Calculated properties

F solute atom at the [1-10]-axis Σ3 symmetric tilt CSL boundary on the (111) plane of bcc Mo, A = 0.69 nm² per solute by GGA-PBEsol (remark: the same calculation in r2SCAN missed its lab check) => min E_seg vs. substitutional solute in bulk Mo (E_seg < 0: segregation favored) -2.26 eV